Calculated properties

DFT (LDA) run on RbMg4Sb3 [R-3m, rhombohedral], In(Mg) center (4-fold site), 1/16 substitution (remark: doubtful) finished: total spin magnetic moment of the cell = 0.004 μB, maximum local spin moment = 0.001 μB
hybrid DFT (HSE06) run on TaNb2Mo3(010) [Cmmm, orthorhombic], 9.2 Å thick layer finished: work function = 4.70 eV
r²SCAN+rVV10 run on MgZn7O8 [C2/m, monoclinic], V(O) (q = 0) center (site 2 of 4), vs. pure elements, 48 atoms/cell finished: defect formation enthalpy ΔHf = 5.08 eV
HSEsol run on MgHg2Te3(010) [Imm2, orthorhombic], 13.8 Å thick layer finished: calculated bandgap energy = 1.48 eV
HSE06+D3(BJ) run on Ta4C2SeS3 [Pm] finished: calculated bandgap energy = 0.00 eV
DFT (r2SCAN) run on Co4Ni3(100) [Immm, orthorhombic], 6.1 Å thick layer finished: net magnetization = 1.44 μ_B/atom
rev-vdW-DF2 run on InAl2Se3 [C2/m, monoclinic] finished: orientationally averaged effective hole mass (harmonic average) = 1.216 m0
hybrid DFT (HSE06) run on Ta3Nb2VC6(010) [C2/m, monoclinic], 9.3 Å thick layer finished: work function = 3.77 eV